1. AlEt3 adsorbed on bare Mo(110), coverage 0.89 per nm², intact: vdW-DF2 (remark: at best metastable, as a reacted form is lower in r2SCAN+rVV10) shortest interfacial Al-Mo bond, adsorbate Al to substrate Mo 2.84 Å
2. H + W system (two neutral atoms in free space), lowest electronic state found, relative to the separate atoms: scalar-relativistic PBE0 (remark: not checked against measurements; lacks spin-orbit coupling, which matters here) pair potential V(r) at r = 1 Å 7.955 eV, pair potential V(r) at r = 1.1 Å 3.722 eV, pair potential V(r) at r = 1.2 Å 0.986 eV, pair potential V(r) at r = 1.3 Å -0.757 eV, pair potential V(r) at r = 1.4 Å -1.829 eV
3. H-adsorbed Al(100) (θ = 6.3 H/nm², initially adsorbate-free surface), removal of one surface atom as Al(g), 1.27 nm² cell: RPBE//r2SCAN+rVV10 (remark: not checked against measurements; an upper bound) energy of removal at the most favourable site found, using surface ligands where any are needed 3.67 eV
4. GaAl7N8 (Cm), H on N's site, an ordered alloy, on the 4b site with 3 Al + 1 Ga neighbours at a mean 1.90 Å: hybrid DFT (HSE06) (remark: the host's gap may be too narrow) (2+/0) CTL above the VBM 2.92 eV, (2+/0) CTL below the CBM 2.31 eV, (0/-) CTL above the VBM 4.48 eV, (0/-) CTL below the CBM 0.75 eV
5. Σ17 (410)[001] symmetric tilt grain boundary in fluorite CoSi2: PBEsol + Landauer transport (remark: the same calculation in r2SCAN missed its lab check on pure metals' clean boundaries; a lower structure may exist) area-normalized resistance 1.68 fΩ m², R̄ 57.5 %, G/A (Landauer) 0.3422 ×10¹⁵ S/m²
6. AlPt (P2_13), unsupported 1.46-nm-thick nanosheet with (100) faces, made, 12 atomic layers, both faces Al/Pt-terminated and cut 0.92 Å above the next Al/Pt layer: DFT (r2SCAN) (remark: not checked against measurements) excess energy with respect to bulk at 0 K 0.192 eV atom⁻¹, (E − E_bulk)/A at 0 K (A the nominal surface area) 1.55 J/m²
7. O vacancy near the amorphous HfO2/amorphous InGaZnO4 interface, 1.4 Å into the amorphous InGaZnO4 from interface 1, at a site bonded to 1 Ga + 2 Zn: hybrid DFT (HSE06) (remark: one site in one model; the carrier is trapped on other atoms nearby) net magnetic moment (spin only) in charge state 0 0.00 μB, shortest Ga-Zn distance across the vacancy in charge state 0 3.74 Å
8. a-InGaZnO (In:Ga:Zn = 10:1:1), O atom (bonded to 2 In and 1 Ga; 2.66 Å from the defect) at an O vacancy holding two H (charge 0; as two H on metals; the missing O was bonded to 2 In, 1 Ga and 1 Zn; nearest metals Ga at 2.2 Å, Zn at 2.2 Å, In at 2.2 Å, In at 2.3 Å and In at 3.6 Å): DFT (r2SCAN) (remark: not checked against measurements; a learned potential made the glass; with the core hole its sign may differ) initial-state ΔBE(O 1s) vs. the O mean in the defect-free film 0.05 eV, initial-state O 1s core-level shift (CLS) from the same atom's binding energy in the pristine structure 0.06 eV